Relaxed structures from a DFT study of the aqueous cleavage of the Zn-O bond of Zn(OH)(H2O)2-OZn(OH)(H2O)2 (a cluster model of an oxide of In, Ga, Zn or Sn, such as IGZO or ITO) by HO2⁻ (keeping its O-O bond); 3 further explicit waters

They can include metastable forms and fragments. Learned potentials proposed many of the starting structures.

The reactants' complex (17 H, 12 O and 2 Zn atoms, charge -1, singlet), relaxed in B3LYP-D4 in a continuum of water:
31
pbc="F F F"
O 3.467 0.504 -1.268
Zn 1.687 0.436 -0.528
O 1.819 -1.703 0.082
O 1.299 0.998 1.447
O -0.142 0.017 -1.248
Zn -1.444 -0.449 0.273
O -1.307 1.245 1.288
O -0.504 -1.893 1.248
O 1.043 -1.083 3.227
O -2.275 -1.55 -2.968
O -0.943 -2.05 -2.682
O 1.361 2.557 -1.141
O -1.064 3.328 -0.261
O -3.118 -0.961 -0.603
H 3.918 -0.336 -1.111
H 0.92 -1.909 0.498
H 1.875 -2.257 -0.711
H 0.307 1.194 1.48
H 1.398 0.259 2.096
H -1.836 1.284 2.097
H -0.483 0.788 -1.723
H -0.976 -2.737 1.249
H 1.778 -1.71 3.294
H 0.417 -1.483 2.549
H -0.524 -1.274 -2.196
H 0.476 2.898 -0.831
H 2.02 3.157 -0.761
H -1.728 3.266 -0.964
H -1.247 2.545 0.351
H -2.662 -1.373 -2.033
H -3.531 -1.71 -0.149

The reactants' complex (17 H, 12 O and 2 Zn atoms, charge -1, singlet), relaxed in B3LYP-D4 in a continuum of water:
31
pbc="F F F"
O -2.377 -0.863 -2.25
Zn -1.749 0.298 -0.787
O -2.84 1.642 0.08
O -0.025 1.179 -1.583
O -1.029 -1.077 0.448
Zn 0.393 -2.136 -0.47
O -0.816 -2.834 -1.993
O 1.624 -0.811 -1.244
O -1.298 2.715 1.886
O 1.748 -1.943 2.81
O 0.97 -0.737 2.626
O 0.9 2.875 0.37
O 1.22 -3.415 0.734
O 2.451 0.597 0.863
H 0.108 2.919 0.977
H -3.163 2.295 -0.556
H 1.992 1.454 0.725
H 0.673 0.446 -1.561
H 0.314 1.869 -0.963
H -0.335 -3.011 -2.816
H -0.618 -0.757 1.269
H 2.23 -1.147 -1.918
H -1.473 -2.043 -2.193
H -1.943 2.343 1.194
H 1.184 3.789 0.222
H -1.698 3.539 2.2
H 1.503 -2.525 2.004
H 1.544 -0.197 2.002
H 0.588 -4.103 0.989
H 2.232 0.064 0.045
H -2.311 -0.424 -3.11
